Task: estimate the r2SCAN+rVV10 result for an N atom (bonded to 2 C and Si, and to Ga of the surface; one of 2 alike) of intact adsorbed SiMe2(NMe2)2 on clean β-Ga2O3(010) surface (adsorbed at a surface density of 0.73 × 10¹⁴ per cm²) (remark: the surface is metastable, as it has a lower form; at best metastable, as a reacted form is lower).
Answer: shortest bond length N-C 1.49 Å, longest bond length N-C 1.50 Å, bond length N-Si 1.83 Å, bond length N-Ga (to the surface) 2.09 Å and height above the adsorbate-free surface's top heavy atom 1.9 Å